Computed values

| Crystal | Case | Method | Bader net atomic charge on the reacting In atom, transition state [e] | Bader net atomic charge on the reacting N atom, transition state [e] | Bader net atomic charge on the reacting Ga atom, transition state [e] | Bader net atomic charge on the reacting C atom, transition state [e] |
|---|---|---|---|---|---|---|
| clean InN(10-10) | reaction Ga(C2H5)3(g) → Ga(C2H5)2* + C2H5* (dissociative adsorption; Ga(C2H5)2 goes to the N atom and C2H5 to the In atom) at two top atoms that face each other across a trough (bare In and bare N), 1.61 nm² cell | r2SCAN+rVV10 | 1.47 | -1.53 | 1.35 | -0.48 |